Calculated properties

formula  method  remark  shortest Ti–Si bond length between adsorbate and surface [Å]  shortest C–Ti bond length between adsorbate and surface [Å]  shortest H–Ti bond length between adsorbate and surface [Å]  longest Ti–N bond in the adsorbed species [Å]
Ti(CH3NCH2)(N(CH3)2)2Cp adsorbed on Si-terminated TiSi(210) (axes b < c < a)  rev-vdW-DF2  some starts fell apart, so it may be short-lived  2.69  2.28  2.11  2.57